Ir self-diffusion along the coincidence interface of Ir(111) with β-Si3N4(0001), periodic interface cell with 25:3 surface cells, 30° between the lattices, Si3N4 strain 3.2% × 3.2% / RPBE (remark: the same calculation in r2SCAN missed its lab check; an idealized interface) / formation energy of the Ir vacancy: 0.25 eV / formation energy of the Ir self-interstitial: 0.84 eV